Formula & Symmetry & Case & Functional & Result \\
\hline
Ta5MoC6 & C2/m & - & DFT-LDA & volume 10.7 Å³/atom \\
Mg2TiSiO6 & R3 & +2.4% uniaxial strain along [11-20] & PET-OMat-S (machine-learned potential) & energy relative to the unstrained cell 4.683 meV/atom; uniaxial stress, positive in tension 6.454 GPa \\